Simulation summary

r²SCAN run on Ca7Mg2N6 (C2/m) finished: max. polar LO freq. = 569 1/cm